Computed values

Formula, Case, Theory, Remark, A_iso(¹⁷O) [MHz], Principal value of A(¹⁷O) with the smallest magnitude [MHz], Intermediate-magnitude principal value of the ¹⁷O hyperfine tensor [MHz], Principal ¹⁷O hyperfine coupling constant of largest magnitude [MHz]
underdense amorphous InGaZnO4 of density 5.24 g/cm³, "O atom (neighbours Ga at 1.89 Å (which has 4 O), In at 2.07 Å (5 O), In at 2.26 Å (4 O); 3.91 Å from the defect) at an O vacancy holding one H (charge 0; as H on metal; the missing O was bonded to 2 In and 2 Zn; nearest metals In at 2.1 Å, Zn at 2.4 Å, In at 2.4 Å, Zn at 2.6 Å and Ga at 4.1 Å)", LAK on r2SCAN geometries, not checked against measurements; a learned potential made the glass; this form is never the stable one in HSE06, -66.2, -55.1, -55.8, -87.8
amorphous ternary oxide containing indium and gallium in a mole ratio of 1 to 5, "O atom (neighbours Ga at 1.85 Å (which has 3 O), Ga at 1.86 Å (4 O), Ga at 1.97 Å (5 O); 2.99 Å from the defect) at an O vacancy (charge +1; the missing O was bonded to 4 Ga; nearest metals Ga at 1.9 Å, Ga at 2.2 Å, Ga at 2.3 Å, Ga at 2.4 Å and Ga at 3.5 Å)", HSE06 on r2SCAN geometries, not checked against measurements; a learned potential made the glass; it may ionize in a larger cell; this form is never the stable one in HSE06, -69.0, -61.6, -62.0, -83.3
amorphous ternary oxide containing indium and gallium in a mole ratio of 1 to 1, "O atom (neighbours Ga at 1.94 Å (which has 3 O), Ga at 2.08 Å (5 O), In at 2.24 Å (6 O), In at 2.26 Å (6 O); 2.79 Å from the defect) at an O vacancy holding two H (charge +1; as H2; the missing O was bonded to 1 In and 2 Ga; nearest metals Ga at 1.8 Å, In at 2.1 Å, Ga at 3.0 Å, Ga at 3.0 Å and Ga at 3.2 Å)", r2SCAN meta-GGA, not checked against measurements; a learned potential made the glass; it may ionize in a larger cell; this form is never the stable one in HSE06, -44.8, -38.1, -38.3, -58.1
amorphous ternary oxide containing gallium and zinc in a mole ratio of 1 to 2, "O atom (neighbours Ga at 1.87 Å (which has 4 O), Zn at 2.01 Å (4 O), Zn at 2.03 Å (5 O), Zn at 2.36 Å (4 O); 2.66 Å from the defect) at interstitial H (charge 0; as H on metal; nearest metals Zn at 1.6 Å, Zn at 1.7 Å, Ga at 2.6 Å, Zn at 2.7 Å and Zn at 2.9 Å)", r2SCAN meta-GGA, a learned potential made the glass; the structure isn't a minimum in HSE06; this form is never the stable one in HSE06, -18.4, -4.6, -4.7, -45.8
"amorphous multicomponent oxide with In, Ga and Zn cations in a mole ratio of 2:1:3", "O atom (neighbours Ga at 1.83 Å (which has 4 O), Zn at 1.95 Å (4 O), In at 2.10 Å (6 O); H at 2.20 Å; 2.2 Å from the defect) at interstitial H (charge 0; as H on metal; nearest metals Zn at 1.8 Å, Zn at 1.9 Å, Zn at 2.6 Å, Ga at 2.6 Å and Zn at 3.0 Å)", r2SCAN meta-GGA, a learned potential made the glass; the structure isn't a minimum in HSE06; this form is never the stable one in HSE06, -24.8, -6.9, -7.0, -60.5
amorphous ternary oxide containing gallium and zinc in a mole ratio of 1 to 1, "O atom (neighbours Ga at 1.82 Å (which has 3 O), Ga at 1.85 Å (4 O), Zn at 2.10 Å (4 O); 1.46 Å from the defect) at an O vacancy (charge +1; the missing O was bonded to 3 Ga; nearest metals Ga at 1.8 Å, Ga at 2.0 Å, Ga at 2.1 Å, Zn at 3.3 Å and Zn at 3.6 Å)", r2SCAN meta-GGA, not checked against measurements; a learned potential made the glass; this form is never the stable one in HSE06, -56.1, -38.1, -38.7, -91.4
amorphous Ga2O3, "O atom (neighbours Ga at 1.86 Å (which has 3 O), Ga at 1.93 Å (5 O), Ga at 1.95 Å (6 O); 2.8 Å from the defect) at an O vacancy holding one H (charge 0; as H on metal; the missing O was bonded to 3 Ga; nearest metals Ga at 1.7 Å, Ga at 1.8 Å, Ga at 1.9 Å, Ga at 3.3 Å and Ga at 3.3 Å)", LAK on r2SCAN geometries, not checked against measurements; a learned potential made the glass; this form is never the stable one in HSE06, -72.0, -58.0, -58.0, -100
amorphous In-Ga-Zn oxide (In:Ga:Zn = 1:4:1), "O atom (neighbours Ga at 1.82 Å (which has 4 O), Ga at 1.94 Å (5 O), Ga at 1.95 Å (4 O); 4.22 Å from the defect) at an O vacancy holding one H (charge 0; as H on metal; the missing O was bonded to 1 In and 3 Ga; nearest metals Ga at 1.8 Å, Ga at 2.0 Å, Ga at 2.4 Å, In at 2.5 Å and Ga at 3.3 Å)", LAK on r2SCAN geometries, not checked against measurements; a learned potential made the glass; this form is never the stable one in HSE06, -84.0, -71.0, -72.0, -107